[PBEsol+U] MgLa2VO6 (R-3): net magnetic moment μ = 0.10 μ_B/atom
[PBEsol+SOC] VCo3Al2 (P4/mmm, no. 123): net magnetic moment μ = 0.36 μ_B/atom
[r2SCAN meta-GGA] Heusler TaCo2Al, uniaxial strain ∥ [110]: -1.5%: net magnetic moment μ = 0.50 μ_B/atom; vs observed: unstrained TaCo2Al (L2_1, Fm-3m): saturation moment per atom 0.375 μB
[r2SCAN meta-GGA] MnCuGa (P63/mmc, no. 194), +2.4% isotropic strain within the (11-20) plane: net magnetic moment μ = 1.24 μ_B/atom
[PBEsol+SOC] VFe2Cu (I-4m2, no. 119) (remark: doubtful): net magnetic moment μ = 0.69 μ_B/atom
[HSE12] CoMn (Pm-3m, no. 221): net magnetic moment μ = 2.90 μ_B/atom
[mBEEF] MnGaSn (I4mm, no. 107), +1.5% isotropic strain within the (001) plane: net magnetic moment μ = 0.00 μ_B/atom
[r2SCAN0] BaCo2F6 (P-31m, no. 162): net magnetic moment μ = 0.67 μ_B/atom
[DFT-LDA] SrCaTi2F10 (C2, no. 5): net magnetic moment μ = 0.14 μ_B/atom
[HSE12s] RbFeSe2 (C2/c, no. 15), +0.8% isotropic strain within the (010) plane: net magnetic moment μ = 0.00 μ_B/atom
[HSEsol] TaFePtPd (I-4m2), +2% biaxial strain in the (001) plane: net magnetic moment μ = 0.54 μ_B/atom
[DFT-LDA] TiAu2 (I4/mmm, no. 139), +2.4% isotropic strain within the (100) plane: net magnetic moment μ = 0.10 μ_B/atom
[r2SCAN meta-GGA] Ti2NiSi (P4/mmm, no. 123), fixed V2NiSi cell: net magnetic moment μ = 0.00 μ_B/atom
[HSE06 hybrid DFT] Bi2VO5 (Cmc21, no. 36): net magnetic moment μ = 0.12 μ_B/atom
[DFT (PBEsol)] Mg4Mn4Si3Ge (I4mm, no. 107), uniaxial strain ∥ [110]: +1% (remark: not the ground state): net magnetic moment μ = 0.56 μ_B/atom
[r2SCAN+SOC] WFe2Ni (P4/mmm, no. 123), under 7.5 GPa: net magnetic moment μ = 0.50 μ_B/atom